| Crystal | System | Theory | Remark | Result |
|---|---|---|---|---|
| Si$_3$Ge (P-4m2) at a substitutional B doping level of 1.5×10²¹/cm³ (4.17% of Si positions) | ordered alloy, periodic array of neutral dopants, site beside 4 Si, at the undoped r2SCAN lattice, site symmetry -42m, no spin-orbit coupling | TASK on r²SCAN geometries | the same calculation in HSE06 missed its lab check; another form is close in energy, and other methods may prefer it | rigid-band optical mass of the undoped host at the same hole density 0.344 m0; ħω_p (unscreened, undoped host in the RBA, equal hole density) 2.46 eV |
| 2H-WSe$_2$:Ta (P63/mmc, [Ta] = 5.0×10²⁰ cm⁻³, 3.12% of W sites) | bulk layered crystal, periodic array of neutral dopants, at the undoped r2SCAN+rVV10 lattice, no spin-orbit coupling | LAK on r²SCAN+rVV10 geometries | the same calculation in HSE06 missed its lab check; the sampled k-points may miss some valleys | optical effective mass m*$_{opt}$ of the dopant-free host with as many holes and a uniform neutralizing background 0.838 m0; bare plasma energy of the undoped host with the same number of holes in jellium 0.910 eV |
| Si$_3$Ge:Sb (P-4m2, [Sb] = 2.5×10²⁰ cm⁻³, 2.08% of Ge sites) | ordered alloy, periodic array of neutral dopants, at the undoped r2SCAN lattice, no spin-orbit coupling | TASK on r²SCAN geometries | the same calculation in HSE06 missed its lab check; the sampled k-points may miss some valleys | optical mass of the pristine host at the same free-electron density with compensating jellium 0.446 m0; Drude plasma frequency of the pristine host with the same electron concentration and a uniform compensating background 0.881 eV |
| Si$_3$Ge:P (space group P-4m2, 4.17% of Si sites, [P] = 1.5×10²¹ cm⁻³) | ordered alloy, periodic array of neutral dopants, site beside 4 Si, at the undoped r2SCAN lattice, site symmetry -42m, no spin-orbit coupling | TASK on r²SCAN geometries | the same calculation in HSE06 missed its lab check; another form is close in energy, and other methods may prefer it | optical effective mass for the same electron doping modeled by a rigid Fermi-level shift in the undoped host 0.453 m0; unscreened plasma energy of the undoped host in the rigid-band approximation at the same electron concentration 2.14 eV |
| P-doped 3C-SiC (F-43m) with 6.25% of the Si sites substituted (3.0×10²¹ cm⁻³) | periodic array of neutral dopants, at the undoped r2SCAN lattice, no spin-orbit coupling | r²SCAN | the same calculation in HSE06 missed its lab check | optical effective mass for the same electron doping modeled by a rigid Fermi-level shift in the undoped host 0.413 m0; unscreened plasma energy of the undoped host in the rigid-band approximation at the same electron concentration 3.18 eV |
| 3C-SiC (space group F-43m) with 0.926% of the C atoms replaced by Bi (4.5×10²⁰ cm⁻³) | periodic array of neutral dopants, at the undoped r2SCAN lattice, no spin-orbit coupling | LAK on r²SCAN geometries | the same calculation in HSE06 missed its lab check | optical effective mass for the same electron doping modeled by a rigid Fermi-level shift in the undoped host 0.337 m0; unscreened plasma energy of the undoped host in the rigid-band approximation at the same electron concentration 1.35 eV |
| 2H-MoSe$_2$:Nb (P63/mmc, [Nb] = 6.7×10²⁰ cm⁻³, 4.17% of Mo sites) | bulk layered crystal, periodic array of neutral dopants, at the undoped r2SCAN+rVV10 lattice, no spin-orbit coupling | r²SCAN on r²SCAN+rVV10 geometries | the same calculation in HSE06 missed its lab check | rigid-band optical mass of the undoped host at the same hole density 1.00 m0; ħω_p (unscreened, undoped host in the RBA, equal hole density) 0.963 eV |
| 3C-SiC (space group F-43m) with 1.56% of the Si atoms replaced by Sb (7.6×10²⁰ cm⁻³) | periodic array of neutral dopants, at the undoped r2SCAN lattice, no spin-orbit coupling | LAK on r²SCAN geometries | the same calculation in HSE06 missed its lab check | optical effective mass for the same electron doping modeled by a rigid Fermi-level shift in the undoped host 0.352 m0; unscreened plasma energy of the undoped host in the rigid-band approximation at the same electron concentration 1.72 eV |